rhombohedral Mn2TiRuO6 [R3] by HSE06 → E_form -2.06 eV per atom
beta-B2O3 [Cmc21] by r2SCAN, harmonic → frequency of the lowest-lying optic mode at the Brillouin-zone centre (r²SCAN, imaginary taken as negative) 289 cm^-1, max. phonon frequency at q = 0 (r2SCAN, without NAC) 1257 cm^-1, DFT (r2SCAN) frequency of the lowest-lying period-doubling lattice mode (imaginary taken as negative) 126 cm^-1, frequency of the leading phonon instability in r²SCAN (negative, 0 if no mode is unstable) 0 cm^-1, maximum phonon energy ħω_max (r²SCAN) 1537 cm^-1, centre of gravity of the r²SCAN vibrational density of states 726 cm^-1
TaO2I [Cmcm] by mBJ → computed minimum direct gap minus fundamental gap with the modified Becke–Johnson potential 0.26 eV
YRu2Ge2 [I4/mmm], (001) surface by r²SCAN → workfunction 2.61 eV
trigonal HgAs2 [P-3m1] by r2SCAN+D4 → V/N 27.4 Å³/atom
rhombohedral SrZr(BO3)2 [R-3] by PBE → magnetic moment 0.00 Bohr magnetons per atom
K2CoCl6 [I4/mmm] by r2SCAN+U+rVV10 → magnetic moment 0.00 Bohr magnetons per atom
tetragonal LiNi2Si2 [I4/mmm] by r²SCAN → magnetic moment 0.00 Bohr magnetons per atom
tetragonal BaNd2ZnO5 [I4/mcm] by r²SCAN (remark: 4f moments left out) → magnetic moment 0.00 Bohr magnetons per atom
tetragonal HgSO4 [I-4] by r2SCANh → E_form -1.10 eV per atom; vs measured: HgSO4 (Pmn21): formation enthalpy = -704.17 kJ/mol (298 K)
monoclinic K3Fe4Cl12 [Pm] by r2SCAN+U+rVV10 → V/N 23.9 Å³/atom
monoclinic RbTlO [C2/m] by HSE06 → computed bandgap 1.95 eV